DFT results

Formula  Symmetry  Theory  Cell volume per atom [Å³/atom]
HgPb4Se5  R-3m  MACE-MPA-0 (machine-learned potential)  28.9